DFT results

(011)-oriented Y3Ni2Zn9 surface (Immm), NM calculation by DFT-r2SCAN -> vacuum work function 3.96 eV
TiTa6W5 (Immm) by DFT-r2SCAN -> atomic volume 16.9 Å^3/atom